formula  space group  system  measured  theory  remark  result
La2NTe  P4/nmm, tetragonal  -  -  HSE  -  density of states within about 0.2 eV of the Fermi level 0.370 states/eV per atom
InZnAg2  I4/mmm, tetragonal  (100) slab, 4.1 Å film  -  HSE  doubtful  density of states within about 0.2 eV of the Fermi level 0.371 states/eV per atom
NbRuNiAl  F-43m  (110) surface, 6.4 Å film  -  SG4  -  density of states within about 0.2 eV of the Fermi level 0.695 states/eV per atom
Ti5Ru4Rh  P4/mmm  -  -  optB88-vdW  -  density of states within about 0.2 eV of the Fermi level 0.429 states/eV per atom
Ta4CN3  P-6m2  (11-20) surface, 4.4 Å film  -  GGA-PBEsol  -  density of states within about 0.2 eV of the Fermi level 0.980 states/eV per atom
Sc2Si3  Fdd2, orthorhombic  (100) slab, 9.0 Å film  -  DFT-LDA  -  density of states within about 0.2 eV of the Fermi level 0.579 states/eV per atom
BiPt2Y2  P4/mbm, tetragonal  (100) slab, 11.8 Å film  -  BEEF-vdW  -  density of states within about 0.2 eV of the Fermi level 0.448 states/eV per atom
InRh2Fe  Fm-3m, cubic  -  -  rMS-RPBEl  -  density of states within about 0.2 eV of the Fermi level 0.943 states/eV per atom; mean Fermi velocity 1.805 10⁵ m/s; spin polarisation near the Fermi level -77.27 %; largest spin moment on one atom 3.358 μB
Pt6Ni5Zn  Immm  (001) surface, 11.4 Å film  -  r²SCAN  -  density of states within about 0.2 eV of the Fermi level 0.978 states/eV per atom; spin polarisation near the Fermi level -57.50 %; largest spin moment on one atom 1.075 μB
PdIr2Y4  R-3m, rhombohedral  (10-11) slab, 8.2 Å film  -  vdW-DF-C09  -  density of states within about 0.2 eV of the Fermi level 0.748 states/eV per atom
Nb2FeGa3  P63/mmc  (10-10) surface, 13.1 Å film  -  SOGGA  -  density of states within about 0.2 eV of the Fermi level 0.635 states/eV per atom; spin polarisation near the Fermi level -9.42 %; largest spin moment on one atom 1.334 μB
Ag2Pt5Mg  I4/mmm, tetragonal  (100) slab, 7.9 Å film  -  r2SCAN+SOC  -  density of states within about 0.2 eV of the Fermi level 0.776 states/eV per atom
Ni5GeAs2  Immm, orthorhombic  (001) slab, 16.8 Å film  -  r2SCAN+rVV10  -  density of states within about 0.2 eV of the Fermi level 0.567 states/eV per atom
LaTe2S  Cmcm  sheet, 2 layers  -  r2SCAN+D4  -  density of states within about 0.2 eV of the Fermi level 0.159 states/eV per atom
CuRu6Ta5  Immm, orthorhombic  (001) slab, 6.6 Å film  -  HSE  -  density of states within about 0.2 eV of the Fermi level 0.625 states/eV per atom
Sc3C  R-3m  (11-20) surface, 6.5 Å film  -  r²SCAN  -  density of states within about 0.2 eV of the Fermi level 0.945 states/eV per atom
AgPd2Hf  P4/mmm, tetragonal  (110) slab, 4.8 Å film  -  r²SCAN  -  density of states within about 0.2 eV of the Fermi level 0.420 states/eV per atom
Hf3Se  I-4, tetragonal  (100) slab, 10.8 Å film  -  GGA-PBEsol  -  density of states within about 0.2 eV of the Fermi level 0.926 states/eV per atom
CrAs2  C2/m  -  -  HSE  -  density of states within about 0.2 eV of the Fermi level 0.144 states/eV per atom
Al5TaTi4  P4/mmm, tetragonal  (110) slab, 7.9 Å film  -  r2SCAN+SOC  -  density of states within about 0.2 eV of the Fermi level 0.886 states/eV per atom
Sr6N2OF3  C2/m, monoclinic  (010) slab, 11.1 Å film  -  HSE  doubtful: the average over energy may be far from the value at the Fermi level itself, and can even change the other way  density of states within about 0.2 eV of the Fermi level 0.161 states/eV per atom
Sc2PTe2  R-3m  sheet, 3 layers  -  rVV10  -  density of states within about 0.2 eV of the Fermi level 0.527 states/eV per atom
corundum-type V2O3  -  -  ordered moment = 1.2 μB (for V)  GGA-PBEsol  -  density of states within about 0.2 eV of the Fermi level 0.306 states/eV per atom; spin polarisation near the Fermi level 22.50 %; largest spin moment on one atom 0.863 μB
La2MgP2  -  (100)-oriented film, about 12 Å thick (on the ordered crystal's own axes), with Sc for the outermost La  -  optPBE-vdW  -  density of states within about 0.2 eV of the Fermi level 0.559 states/eV per atom